At the r²SCAN level, Na7(CO3)2F3 (space group P-6, hexagonal) shows a formation energy from the elements of -2.19 eV per atom.
At the r2SCAN+rVV10 level, PaO2Cl (space group P63/mmc, hexagonal) shows a formation energy from the elements of -3.36 eV per atom.